Calculated properties

We ran HSE06 on Se on O's site in bixbyite In2O3 in Ia-3 (charge +1, spin 1/2, about C1 symmetry, nucleus: In with 5 O at 2.09 to 2.24 Å and 1 Se at 2.90 Å, 2.9 Å from the atom with the most spin) (remark: this charge is never the stable one; the isotropic part lacks core polarization) and found that its isotropic ¹¹⁵In hyperfine coupling a is 42.0 MHz and its axial ¹¹⁵In hyperfine coupling b (A∥ = a + 2b) is 12.7 MHz.
We ran HSE06 on the carbon–cadmium complex (C_P–Cd_In) in indium monophosphide (InP) (charge -1, spin 1/2, about C3v symmetry, nucleus: In with 4 P at 2.56 to 2.57 Å, 6.24 Å from the atom with the most spin, mean of 3 alike) (remark: rough, as it's sensitive to the k-mesh; the isotropic part lacks core polarization) and found that its isotropic ¹¹⁵In hyperfine coupling a is 5.03 MHz and its axial ¹¹⁵In hyperfine coupling b (A∥ = a + 2b) is 2.76 MHz.
When the nitrogen–vacancy complex (N_O–V_In) in indium gallium zinc oxide (InGaZnO4) in P2/m (Ga and Zn ordered in rows, charge +1, spin 1/2, on the In site with 6 O at a mean 2.19 Å and the O site with 1 Ga and 3 In at a mean 2.15 Å, about C1 symmetry, nucleus: In with 6 O at 2.11 to 2.46 Å, 2.85 Å from the atom with the most spin) is calculated with DD-PBE0 on HSE06 geometries (remark: the isotropic part lacks core polarization), the isotropic ¹¹⁵In hyperfine coupling a is 70.0 MHz and the axial ¹¹⁵In hyperfine coupling b (A∥ = a + 2b) is 4.33 MHz.
When Ca on Ga's site next to In on Ga's site in wurtzite GaN in P63mc (charge +1, spin 1, about Cs symmetry, nucleus: In with 4 N at 2.08 to 2.12 Å, part of the defect, 4.83 Å from the atom with the most spin) is calculated with DD-PBE0 on HSE06 geometries (remark: the isotropic part lacks core polarization), the isotropic ¹¹⁵In hyperfine coupling a is -5.79 MHz and the axial ¹¹⁵In hyperfine coupling b (A∥ = a + 2b) is 0.35 MHz.